First-principles data

TaNb3As2P2 (space group Cm); GGA-PBE (remark: doubtful: it includes the strain energy of another functional's geometry); formation enthalpy: -0.80 eV/atom